First-principles data

Calculations on a defect pair of oxygen-site nitrogen and zinc-site silver in ZnO (charge +2, spin 1, about Cs symmetry, nucleus: Zn with 3 O at 1.91 to 1.93 Å and 1 N at 2.05 Å, 2.05 Å from the atom with the most spin) with HSE06 (remark: rough, as it's sensitive to the k-mesh; the isotropic part lacks core polarization) yield an isotropic ⁶⁷Zn hyperfine coupling a of 7.47 MHz and an axial ⁶⁷Zn hyperfine coupling b (A∥ = a + 2b) of 3.49 MHz.